Calculations on LuY2FeCo8 (R3m) with PBEsol yield a density of states within about 0.4 eV of the Fermi level of 1.274 states/eV per atom, a spin polarisation near the Fermi level of -48.02 %, a largest spin moment on one atom of 2.352 μB and an energy of mixing from LuY2Fe9 and LuY2Co9 in the R-3m structure of -12.82 meV/atom.
Calculations on monoclinic Hf4InN (P2/m) with HSE06 (remark: doubtful: the average over energy may be far from the value at the Fermi level itself, and can even change the other way) yield a density of states within about 0.4 eV of the Fermi level of 0.417 states/eV per atom.
With SG4, we obtain for Ga_Ge in orthorhombic MgPt7Ge2Bi2 (Fmmm) (1 in every 4 substituted) a density of states within about 0.4 eV of the Fermi level of 0.577 states/eV per atom.
Calculations on neutral V_As in tetragonal YNbAsO (P4/nmm) (32-atom simulation cell) with r2SCAN+rVV10 yield a density of states within about 0.4 eV of the Fermi level of 0.366 states/eV per atom.
Calculations on Ca2Ni12P7 (P-6) with PBEsol (remark: doubtful: the average over energy may be far from the value at the Fermi level itself, and can even change the other way) yield a density of states within about 0.4 eV of the Fermi level of 0.546 states/eV per atom.
With vdW-DF-cx, we obtain for Hf_Ti (next to 3 C) in rhombohedral Ti5Al2C2N (R-3m) (1 in every 20 substituted) a density of states within about 0.4 eV of the Fermi level of 0.389 states/eV per atom.
Calculations on Ni_Ag (6-fold site) in hexagonal MgLaAg (P-62m) (1 in every 9 substituted) with SG4 yield a density of states within about 0.4 eV of the Fermi level of 0.986 states/eV per atom.
With optB88-vdW, we obtain for Ca4Au3Zn (Pmm2) a density of states within about 0.4 eV of the Fermi level of 0.586 states/eV per atom.
Calculations on Hg_Ga in tetragonal Hf2Zn2Ga (P4/mbm) (1 in every 6 substituted) with PBEsol yield a density of states within about 0.4 eV of the Fermi level of 0.451 states/eV per atom.
With r2SCAN, we obtain for monoclinic Mn4Co4Si3Ge (Pm) (remark: doubtful: the average over energy may be far from the value at the Fermi level itself, and can even change the other way) a density of states within about 0.4 eV of the Fermi level of 0.313 states/eV per atom.
Calculations on orthorhombic Pt4ZnIn2Ga (Fmm2) with r2SCAN yield a density of states within about 0.4 eV of the Fermi level of 0.372 states/eV per atom.
With WC, we obtain for C15 Laves phase TaV2 a density of states within about 0.4 eV of the Fermi level of 1.363 states/eV per atom.
With HSE06, we obtain for rhombohedral Pd9Te16N2 (R3m) (far configuration) a density of states within about 0.4 eV of the Fermi level of 0.415 states/eV per atom.
With HSE06+D3(BJ), we obtain for 1T-niobium disulfide (P-3m1) a density of states within about 0.4 eV of the Fermi level of 0.400 states/eV per atom.
Calculations on Si_Bi in monoclinic GeBiTe3 (P21/m) (with 12.5% silicon) with optB86b-vdW yield a density of states within about 0.4 eV of the Fermi level of 0.516 states/eV per atom.
With LDA, we obtain for a neutral Ta-on-Hf antisite in HfTaVC2 (R3m) (35-atom cell) a density of states within about 0.4 eV of the Fermi level of 0.398 states/eV per atom.